LaMgZn2 (space group Fm-3m) was studied in r2SCAN, where its average volume per atom equals 22 Å³/atom. Within phonons alone in PBEsol, at 300 K, LiPt2In (space group I4/mmm) is found to have a 300 K mean free path of conduction electrons of 26.1 nm.